Calculated properties

Crystal & System & Method & Remark & Result \\
\hline
gas-phase reaction Hf(CH3)2Cp2 + HOSiH2OSiH2OH → Hf(OSiH2OSiH2OH)(CH3)Cp2 + CH4 & second reactant: a molecular model of a pair of neighbouring silanols; surface modeled: silica & PBE0-D3(BJ)//ωB97X-D3(BJ) & not checked against measurements & enthalpy change of the reaction at 298 K -202.7 kJ mol⁻¹ \\
La–Ta pair (neutral atoms, isolated) & pair energy minus the sum of the isolated-atom energies, lowest state found & scalar-relativistic MP2 & not checked against measurements; lacks spin-orbit coupling, which matters here & pair interaction energy at an interatomic distance of 1.1 Å 192.0 eV; pair interaction energy at an interatomic distance of 1.2 Å 123.6 eV; pair interaction energy at an interatomic distance of 1.3 Å 79.01 eV; pair interaction energy at an interatomic distance of 1.4 Å 50.21 eV; pair interaction energy at an interatomic distance of 1.5 Å 30.69 eV; pair interaction energy at an interatomic distance of 2 Å -1.462 eV \\
gas-phase ion-pair dissociation e⁻ + InCl(NH3) → In(NH3)⁺ + Cl⁻ + e⁻ & - & CCSD(T)//ωB97X-D3(BJ) & not checked against measurements & 0 K thermochemical limit for the reaction 5.92 eV \\
aqueous equilibrium [NbO(OH)4(H2O)]⁻ + C6H6O2 ⇌ [NbO(C6H4O2)(OH)2(H2O)]⁻ + 2 H2O & ligand, in any protonation state: catecholate & r2SCAN-D4/SMD//B3LYP-D4 with no outer waters & not checked against measurements, and ωB97M-V/SMD's mean absolute error on binding constants is 8.1 log units & common logarithm of the reaction equilibrium constant at 25 °C 10.4 \\